compound & case & method & remark & result \\
\hline
F-terminated amorphous Al2O3 (7.2 F nm⁻²) & Si atom (bonded to H and 3 C) of intact adsorbed SiHMe3, surface coverage 0.90 nm⁻² & r2SCAN ΔSCF on r2SCAN+rVV10 geometries & not checked against measurements; one small patch, and a learned potential made the glass; the surface is metastable, as it has a lower form & core-level Si 2p3/2 binding-energy shift (relative to Si bonded to H and 3 C in gaseous SiHMe3) 1.02 eV; initial-state part of the Si 2p3/2 shift (relative to Si bonded to H and 3 C in gaseous SiHMe3) 1.88 eV; final-state (screening) part of the Si 2p3/2 shift (relative to Si bonded to H and 3 C in gaseous SiHMe3) -0.86 eV \\
wurtzite ZnO & Os substitutional on Zn, spin magnetic moments of 2 and 3 μB in charge states +2 and +1, respectively, metastable in charge state +2 & HISS & a lower electronic state was found; the spin is unsure; from an extrapolated curve; such barriers missed their lab check, and real ones can be far lower & classical electron capture barrier at charge +2 from the configuration coordinate diagram 0.03 eV; Marcus barrier for electron capture in charge state +2 0.03 eV; Marcus activation energy for hole capture by the defect in charge state +1 0.23 eV \\
Pca21 HfO2 with S replacing 1.56% of the anions & fully relaxed Hf32O63S supercell & DFT (PBEsol) & not checked against measurements & average high-frequency dielectric constant ε∞ 5.25 \\
Cu substituting for Al at the coincidence interface of NiAl(110) with Ru(0001) & one solute atom per 0.93 nm², matched at 8:15 surface cells, rotated by 30°, Ru strained by -0.2% and -2.2% & DFT (PBEsol) & the same calculation in r2SCAN missed its lab check; an idealized interface, with no sites tried inside the Ru; the conductor would break within itself first & Rice-Wang change in work of separation per solute atom, solute on the NiAl fracture surface (negative if embrittling) 0.23 eV \\